Calculated properties

GaAlNP (P3m1), Pb substituting for Ga (next to 4 N), 25% Pb / PBEsol (remark: doubtful: the moment doesn't fit the electron count, so bands are partly filled on this k-mesh) / cell spin magnetic moment 0.501 μB / maximum atom-resolved spin moment 0.185 μB